Computed values

crystal	case	functional	remark	core-level C 1s binding-energy shift (relative to C bonded to 3 H and N in gaseous SiMe2(NMe2)2) [eV]	initial-state part of the C 1s shift (relative to C bonded to 3 H and N in gaseous SiMe2(NMe2)2) [eV]	final-state (screening) part of the C 1s shift (relative to C bonded to 3 H and N in gaseous SiMe2(NMe2)2) [eV]
hydroxylated wurtzite ZnO(0001), with 5.6 bridging OH per nm²	C atom (bonded to 3 H and N; one of 4 alike) of intact adsorbed SiMe2(NMe2)2, coverage 0.92 per nm²	r²SCAN ΔSCF on r²SCAN+rVV10 geometries	not checked against measurements; the slab has an unscreened polarization field; a bond of the surface opens	-2.06	-0.65	-1.41